C30H28N2O14Zn3 (space group P-1) / r²SCAN+rVV10 / volume: 9.9 Å3/atom
Mg4Rh3Ag (space group R-3m) / r²SCAN / volume: 15.3 Å3/atom